{"formula": "Ba6CoSc2Ta3O18", "sg": "P-6m2", "xc": "r2SCAN+rVV10", "volume [Å³/atom]": 13.7}
{"formula": "PdO2", "sg": "P-3m1", "case": "temperature: 300, bands: hse06, carriers: holes, doping: 20", "xc": "AMSET (r2SCAN's bands fitted to HSE06's, without spin-orbit coupling)", "mobility of holes at 300 K by AMSET [cm²/(V s)]": 50, "mobility of holes at 300 K by AMSET along the second-best axis [cm²/(V s)]": 64, "share of polar phonons in the pure crystal's scattering of holes at 300 K [%]": 48, "rate at which polar phonons scatter holes in the pure crystal at 300 K [per ps]": 7.2, "mobility with 10²⁰ holes per cm³ at 300 K by AMSET [cm²/(V s)]": 10, "conductivity with 10²⁰ holes per cm³ at 300 K by AMSET [S/cm]": 161}
{"formula": "Cu3ScIn2O6", "sg": "P63/mcm", "xc": "r2SCAN+U", "shear modulus [GPa]": 39, "Young's modulus [GPa]": 108}
{"formula": "monoclinic SiAs", "xc": "r2SCAN+rVV10", "volume [Å³/atom]": 22.9}
{"formula": "ScTiN2", "sg": "R-3m", "xc": "G0W0 from r2SCAN", "lifetime of electrons at 2 eV by G0W0 [fs]": 2.5, "inelastic mean free path of electrons at 2 eV by G0W0 [nm]": 0.6, "inelastic mean free path of electrons at 5 eV by G0W0 [nm]": 0.5, "lifetime of holes at 2 eV by G0W0 [fs]": 7.1, "inelastic mean free path of holes at 2 eV by G0W0 [nm]": 4.0}
{"formula": "Hf19N18", "sg": "R-3", "case": "wavelength: 633, thickness: 10", "xc": "r2SCAN, from the optical spectrum", "plasma energy of the free electrons [eV]": 4.24}
{"formula": "Na12Li4Al4GeTe12", "sg": "I23", "xc": "r2SCAN with the gap of HSE06, with independent particles", "film's extinction coefficient k at 248 nm": 1.63, "film's refractive index n at 248 nm": 2.68}
{"formula": "Ca2W3O8", "sg": "Cm", "case": "(100) surface", "xc": "r2SCAN+U", "remark": "perhaps lowered by a distortion", "surface energy [J/m2]": 1.01}